{"compound": "Hg3GeO2F6", "space_group": "P-3m1", "method": "r2SCAN+rVV10", "field gradient Vzz (Hg) [×10²¹ V/m²]": -50.8, "field gradient's asymmetry (Hg)": 0.20, "quadrupole coupling size (Hg) [MHz]": 475, "highest NQR line (Hg) [MHz]": 239}
{"compound": "BaPtGa", "space_group": "P213", "method": "r2SCAN", "field gradient Vzz (Pt) [×10²¹ V/m²]": 32.8, "field gradient's asymmetry (Pt)": 0.00}